With PBEsol, we obtain for cubic HgY in Pm3̄m, No. 221 (in the YZn lattice) a compression modulus of 123 GPa. With PBE, we obtain for tetragonal RuTiBa₂O₆ in P4/mmm, No. 123 a compression modulus of 156 GPa.